First-principles data

formula  case  method  remark  result
α-cristobalite SiO2(101) with 4.9 single silanols per nm²  reaction O-Mn(EtCp)* + NH3 → O-Mn(NH2)* + EtCpH (co-reactant's ligand exchange; following O-H* + Mn(EtCp)2 → O-Mn(EtCp)* + EtCpH; the grafted Mn is bonded to one O and one OH of the surface), 1.63 nm² cell  transition-state theory on ωB97M-V//r2SCAN+rVV10  r2SCAN+rVV10 missed its lab check on barriers; a lower path may exist  log10 of the rate in s⁻¹ per unoccupied site for gas-phase reactant at 1 Torr crossing the barrier at 200 °C -4.6; log10 of the rate in s⁻¹ per unoccupied site for gas-phase reactant at 1 Torr crossing the barrier at 300 °C -3.4; log10 of the rate in s⁻¹ per unoccupied site for gas-phase reactant at 1 Torr crossing the barrier at 400 °C -2.6; lg(k/s⁻¹), adsorbed state → TS, at 100 °C -8.2; lg(k/s⁻¹), adsorbed state → TS, at 200 °C -3.9; lg(k/s⁻¹), adsorbed state → TS, at 300 °C -1.1
hydroxylated α-Al2O3(0001), with 15.3 bridging OH per nm²  reaction O-H* + ZnMe2 → O-ZnMe* + CH4 (first ligand exchange), 1.37 nm² supercell  transition-state theory on RPBE//r2SCAN+rVV10  r2SCAN+rVV10 missed its lab check on barriers  log10 of the gas-surface reaction rate per available site (s⁻¹) at a reactant partial pressure of 1 Torr and 100 °C -13.9; log10 of the gas-surface reaction rate per available site (s⁻¹) at a reactant partial pressure of 1 Torr and 200 °C -10.7; log10 of the gas-surface reaction rate per available site (s⁻¹) at a reactant partial pressure of 1 Torr and 300 °C -8.5; log10 of the gas-surface reaction rate per available site (s⁻¹) at a reactant partial pressure of 1 Torr and 400 °C -7.0